First-principles data

Crystal, Space group, System, Functional, Remark, Result
NbRh, P4/mmm, "Zr substituting for Nb, 1 in 16", PBEsol, doubtful, substitution energy E_sub -0.4 eV
HfZrSe4, P2_1/m, "(010)-oriented surface, thickness t = 4.0 Å", PBEsol, -, "calculated direct gap E_g,dir 1.523 eV"